With DFT-PBE, we obtain for the (001) surface of B33 HfPt (Cmcm) a surface energy of 1.95 J/m2.